DFT results

Within PBEsol, FeF<sub>2</sub> (iron difluoride) (space group C2/m) (remark: not the ground state) is found to have a formation energy of -1.80 eV atom⁻¹. In experiments on FeF2 (rutile type, P42/mnm), the formation enthalpy is -705.8 kJ/mol (298 K).
TiV<sub>3</sub>In<sub>2</sub>C<sub>2</sub> (space group P3m1) was studied in r2SCAN, where its a equals 3.026 Å and its cell parameter along the c axis equals 13.74 Å.
Within r2SCAN+SOC, a LaYPdCu(1 1 0) slab (space group F-43m) (7.5 Å film) (remark: doubtful) is found to have a D(E) averaged from about 0.2 eV below to about 0.2 eV above E<sub>F</sub> of 0.771 states/eV per atom.
Within HSEsol+SOC, a BaSrRhGe(11-20) slab (space group R3m) (4.3 Å film) (remark: doubtful: it includes the strain energy of another functional's geometry) is found to have a surface formation energy of 0.60 J/m2.
The (1 0 1) face of Fe<sub>2</sub>Si (diiron silicide) (space group P4/mmm) (10.5 Å film) was studied in r2SCAN (remark: doubtful), where its workfunction equals 4.41 eV.
Within HSE06, MgCdS<sub>2</sub> (space group R3m) is found to have a volume of 24.1 Å^3/atom.
The (100) surface of BaRuP (space group P4/nmm) (4.0 Å film) was studied in PET-MAD-S 1.6 (machine-learned potential), where its surface formation energy equals 0.97 J/m2.
Within HISS, a 2D form of Mo<sub>2</sub>ReSSe<sub>5</sub> (space group Cm) (1 layer) (remark: doubtful: the average over energy may be far from the value at the Fermi level itself, and can even change the other way) is found to have a D(E) averaged from about 0.2 eV below to about 0.2 eV above E<sub>F</sub> of 0.526 states/eV per atom.
a NbMn<sub>4</sub>P<sub>2</sub>(1 0 0) slab (space group P4<sub>2</sub>/mnm) (6.7 Å film) was studied in PBEsol (remark: doubtful), where its surface formation energy equals 2.56 J/m2.
Within PBEsol, Pb substituting for Ge (site 1 of 3) in Sn2Ge3S2Se3 (space group Cm) (1 in 9) is found to have a substitutional energy of -0.42 eV.
Within mBEEF, Si substituting for C in Yb2CN2O2 (space group P-3m1) (1 in 4) (remark: doubtful: it includes the strain energy of another functional's geometry) is found to have a substitutional energy of 2.04 eV.
CoMgIn<sub>3</sub> (space group Pm-3m) was studied in PBEsol (remark: doubtful: the cell and its end members may not have kept one structure), where its mixing energy relative to CoIn<sub>4</sub> and CoMg<sub>4</sub> in the Pm-3m structure equals -42.55 meV atom⁻¹.
Within r2SCAN+rVV10, an Au<sub>6</sub>Ag<sub>5</sub>Cu(0 0 1) slab (space group Immm) (18.2 Å film) is found to have a D(E) averaged from about 0.2 eV below to about 0.2 eV above E<sub>F</sub> of 0.298 states/eV per atom.
Zr substituting for Cr (Zr<sub>Cr</sub>) in MoSi2-type Cr<sub>2</sub>Al (1 in 18) was studied in LAK, where its D(E) averaged from about 0.4 eV below to about 0.4 eV above E<sub>F</sub> equals 0.695 states/eV per atom.
MgHgZn2S4 (space group Cm) was studied in r2SCAN, where its Θ<sub>D</sub> (elastic) equals 273.5 K.
a Ca<sub>4</sub>Mg(1 1 0) slab (space group P-42<sub>1</sub>c) (5.0 Å film) was studied in vdW-DF2, where its calculated E<sub>g</sub> equals 0.00 eV.
Within r2SCAN+SOC, HfTa3C2 (space group P-3m1) is found to have a formation energy of -0.74 eV atom⁻¹.
Zn substituting for Cu (Zn<sub>Cu</sub>) (6-fold site) in GdCuCd (space group P31m) (1 in 9) was studied in PBEsol (remark: doubtful), where its net spin magnetic moment per cell equals 65.09 μB.
Within HSE06, a L12 NbRu<sub>3</sub>(3 1 1) slab (7.0 Å film) is found to have a calculated E<sub>g</sub> of 0.00 eV. When bulk NbRu3 (phase not stated) is measured, the band gap is 0 eV (a metal, no gap).
A neutral Cr-on-Nb antisite defect (Cr<sub>Nb</sub>) in Nb<sub>2</sub>MoCrN<sub>4</sub> (space group C2/m) (32-atom cell, from the pure elements) was studied in r2SCAN (remark: doubtful), where its E<sub>form</sub> equals 1.94 eV.
a Co<sub>3</sub>Cu(1 1 0) slab (space group P4/mmm) (7.0 Å film) was studied in PBEsol, where its workfunction equals 4.77 eV.
Within LDA, Sn substituting for Si (Sn<sub>Si</sub>) in YAu<sub>2</sub>Si<sub>2</sub> (space group I4/mmm) (1 in 10) is found to have a D(E) averaged from about 0.4 eV below to about 0.4 eV above E<sub>F</sub> of 0.252 states/eV per atom.
A neutral Xe interstitial in CsTe2O6 (space group Fd-3m) (36-atom cell) was studied in HSE06 (remark: doubtful: the cells may differ in a second way, such as a distortion that only some of them made, so their differences needn't come from the stated change), where its D(E) averaged from about 0.4 eV below to about 0.4 eV above E<sub>F</sub> equals 0.001 states/eV per atom.
TaW<sub>2</sub> (space group P2<sub>1</sub>/m) was studied in r2SCAN, where its D(E) averaged from about 0.4 eV below to about 0.4 eV above E<sub>F</sub> equals 0.461 states/eV per atom, its Voigt–Reuss–Hill shear modulus equals 127.1 GPa, its Young's modulus E in the Hill approximation equals 330.8 GPa, its ν<sub>VRH</sub> equals 0.302, its aggregate compressional wave velocity V<sub>P</sub> equals 4.930 km s⁻¹ and its aggregate shear-wave velocity V<sub>S</sub> equals 2.627 km s⁻¹.